* RhTeBr (P2₁/m), ultrathin sheet, 1L: rVV10 formation energy -0.4 eV/atom
* Ruddlesden-Popper Mn₂Sr₃O₇, neutral vacant O site (Va_O) (site 2 of 3), 48-atom supercell: r²SCAN+rVV10 (remark: not the ground state) calculated gap between filled and empty levels 0.000 eV
* RuLiF₆ (P312), neutral F self-interstitial (Fᵢ), 24-atom supercell, referenced to the pure elements: SevenNet-l3i5 (machine-learned potential) formation energy 0.3 eV
* SnPd₂ (Pnma): optB88-vdW density of states within about 0.4 eV of the Fermi level 0.358 states/eV per atom
* Ni₂VNb₅ (P4̄m2): SevenNet-0 (machine-learned potential) transverse speed of sound in a polycrystal 2.210 km/s, elastic Debye temperature 295.6 K
* MoNCl3 (P-1), neutral N vacancy (site 2 of 2), 40-atom cell: r²SCAN+rVV10 (remark: doubtful: the result may have an error that comes from the set-up or the analysis) mean outward shift of the defect site's first shell of neighbours 0.750 Å
* Ba4Ag2Ga (R-3m), neutral Ga vacancy, 28-atom cell, from the pure elements: OFR2 (remark: doubtful: it includes the strain energy of another functional's geometry) formation energy 0.8 eV
* TiPdNiAu, (100) film, about 8 Å thick: r²SCAN calculated band gap 0.0 eV
* RbSb (P212121): GGA-PBEsol calculated band gap 0.6 eV [lab value: band gap 0.88 eV]
* Lu3In5 (Cmmm): r²SCAN+SOC density of states within about 0.4 eV of the Fermi level 0.466 states/eV per atom
* Y₅P₄Sb (R3̄m), (112̄0) face, 8.0 Å thick film: BEEF-vdW density of states within about 0.2 eV of the Fermi level 0.163 states/eV per atom
* Sn₄Cu₂Ni (C2/m), (010) face, 10.3 Å thick film: vdW-DF2 density of states within about 0.2 eV of the Fermi level 0.412 states/eV per atom
* orthorhombic BaSi2 (Pnma), Ni substituting for Si (site 2 of 3), 1 in 16: r²SCAN lattice constant a 8.760 Å, lattice constant b 6.752 Å, lattice constant c 11.84 Å, mean distance from the doped site to its 3 nearest neighbours 2.376 Å, change in volume per atom -1.290 %
* AlHf₂N MAX phase, neutral antisite N on the Al sublattice (N_Al), 32-atom supercell: rev-vdW-DF2 density of states within about 0.4 eV of the Fermi level 0.362 states/eV per atom
* AuO (I4₁/a), (110) face, 7.2 Å thick film: MS0 ionization potential 6.1 eV
* YSiTe3 (P-31m), sheet, 2 layers: r²SCAN+D3(BJ) electron effective mass 0.35 m_e
* Sr3Tl6As4P2 (P-1): r²SCAN formation energy -0.5 eV/atom
* rhombohedral perovskite NbKO₃, substitutional Mn impurity at the Nb site (Mn_Nb), 1 of 7 replaced: PBEsol+SOC largest spin moment on one atom 2.562 μB, largest orbital moment on one atom, in size 0.028 μB
* ZnSc₃N (Imma), neutral vacant Sc site (Va_Sc) (13-fold site), 30-atom supercell, referenced to the pure elements: GGA-PBEsol formation energy 3.2 eV
* Cu₃Pd₃Cr (P6₃/m): GGA-PBEsol (remark: not the ground state) magnetic moment 0.5 μB/atom
* Al₄W (Cm), substitutional Ta impurity at the W site (Ta_W) (10-fold site), 1 of 6 replaced: GGA-PBEsol substitution energy 0.2 eV
* δ-Ni₂Al₃ (P3̄m1): r²SCAN+rVV10 volume 13 Å³/atom
* Al₆Ni₂Pt₃Co (C2/m), substitutional Ge impurity at the Al site (Ge_Al) (next to 2 Co, 2 Ni and 4 Pt), 1 of 12 replaced: BEEF-vdW (remark: not the ground state; doubtful: it includes the strain energy of another functional's geometry) substitution energy 1.7 eV
* T′-CuLa₂O₄ (I4/mmm), substitutional Ta impurity at the La site (Ta_La), 1 of 10 replaced: GGA-PBEsol substitution energy 0.0 eV